Simulation summary

With DFT-r2SCAN, we obtain for La3Pt4Zn4 (Immm) a % change in a per 1% change in cell volume of 0.20, an axial strain ε_b (%) at a volume strain of 1% of 0.46 and a per cent change in c-axis length for a unit-cell volume change of 1 per cent of 0.34. Calculations on BaCa6O(PO4)4 (R-3m) with DFT-r2SCAN yield a % change in a per 1% change in cell volume of 0.31 and a per cent change in c-axis length for a unit-cell volume change of 1 per cent of 0.39. Calculations on MgIn2Se4 (R-3m) with r2SCAN+rVV10 yield a % change in a per 1% change in cell volume of 0.24 and a per cent change in c-axis length for a unit-cell volume change of 1 per cent of 0.53. With r2SCAN+rVV10, we obtain for MgCdZn2Te4 (I-42m) a % change in a per 1% change in cell volume of 0.36 and a per cent change in c-axis length for a unit-cell volume change of 1 per cent of 0.28. With DFT-r2SCAN, we obtain for Ba2InO3F (P4/nmm) a % change in a per 1% change in cell volume of 0.29 and a per cent change in c-axis length for a unit-cell volume change of 1 per cent of 0.42. With DFT-r2SCAN, we obtain for Y4ZrN5 (I4/m) a % change in a per 1% change in cell volume of 0.33 and a per cent change in c-axis length for a unit-cell volume change of 1 per cent of 0.34. With DFT-r2SCAN, we obtain for Ta4AlC3 MAX phase a % change in a per 1% change in cell volume of 0.30 and a per cent change in c-axis length for a unit-cell volume change of 1 per cent of 0.40. With DFT-r2SCAN, we obtain for 4H-SiC a % change in a per 1% change in cell volume of 0.33 and a per cent change in c-axis length for a unit-cell volume change of 1 per cent of 0.33. With DFT-r2SCAN, we obtain for MoO3 (R3c) a % change in a per 1% change in cell volume of 0.47 and a per cent change in c-axis length for a unit-cell volume change of 1 per cent of 0.05. With r2SCAN+rVV10, we obtain for BaCa2Bi2 (P-3m1) a % change in a per 1% change in cell volume of 0.26 and a per cent change in c-axis length for a unit-cell volume change of 1 per cent of 0.47. With DFT-r2SCAN, we obtain for fergusonite YNbO4 (C2/c) a % change in a per 1% change in cell volume of 0.37, an axial strain ε_b (%) at a volume strain of 1% of 0.44 and a per cent change in c-axis length for a unit-cell volume change of 1 per cent of 0.29. With DFT-r2SCAN, we obtain for GdCuO3 (R-3c) a % change in a per 1% change in cell volume of 0.29 and a per cent change in c-axis length for a unit-cell volume change of 1 per cent of 0.41. Calculations on Sr2MnWO6 (P2_1/c) with r2SCAN+U yield a % change in a per 1% change in cell volume of 0.29, an axial strain ε_b (%) at a volume strain of 1% of 0.39 and a per cent change in c-axis length for a unit-cell volume change of 1 per cent of 0.31. With DFT-r2SCAN, we obtain for Cd2OS (I-42d) a % change in a per 1% change in cell volume of 0.34 and a per cent change in c-axis length for a unit-cell volume change of 1 per cent of 0.32. With DFT-r2SCAN, we obtain for Nb4N5 (I4/m) a % change in a per 1% change in cell volume of 0.37 and a per cent change in c-axis length for a unit-cell volume change of 1 per cent of 0.26. With DFT-r2SCAN, we obtain for SrHfO3 (Pnma) a % change in a per 1% change in cell volume of 0.34, an axial strain ε_b (%) at a volume strain of 1% of 0.34 and a per cent change in c-axis length for a unit-cell volume change of 1 per cent of 0.32.